DFT results

An O atom (bonded to 3 In and 1 Ga; 2.71 Å from the defect) at interstitial H (charge +1; as a hydroxyl; nearest metals In at 2.5 Å, In at 2.7 Å, In at 2.7 Å, Ga at 2.8 Å and Ga at 2.9 Å) in amorphous In-Ga mixed oxide with a molar In-to-Ga ratio of 3:1 was studied in LAK on r2SCAN geometries (remark: such values missed their lab check; a learned potential made the glass; includes a lasting rearrangement of the glass), where its quadrupole coupling C_Q of ¹⁷O equals -2.30 MHz.
An O atom (bonded to 1 In and 3 Ga at 1.87 to 2.21 Å) in am-InGaZnO4 (undefected host, quenched structure no. 4) was studied in r²SCAN (remark: such values missed their lab check; a learned potential made the glass), where its quadrupole coupling C_Q of ¹⁷O equals 2.05 MHz and its field-gradient asymmetry η equals 0.28.